Compound & Symmetry & Case & Theory & Surface energy σ [J m-2] \\
\hline
Heusler Ru2TaGa & Fm-3m & (111) surface & r²SCAN & 3.19 \\